With hybrid DFT (HSE06), we obtain for triclinic BiAuS2 (P1, no. 1) a calculated E_gap of 1.44 eV.